Simulation summary

| Compound | Space group | System | Method | Remark | Result |
|---|---|---|---|---|---|
| InGa4N5 | Imm2 | - | DFT-LDA | - | cell volume per atom 11.9 A^3/atom |
| BiTiPb2O6 | Fm-3m | - | DFT-LDA | - | density of electronic states g(E) within roughly 0.2 eV on either side of the Fermi level 0.199 states/eV per atom |
| TiSi2O6 | C222 | -2.4% strain along the [010] axis, no transverse cell relaxation | r2SCAN meta-GGA | - | computed lowest direct band-gap energy E_dir 4.795 eV |
| GaIn2PSb2 | I-4m2 | uniaxial [001] strain of -2% | DFT (PBEsol) | without LO-TO splitting | highest optical phonon frequency at Γ 284 cm^-1 |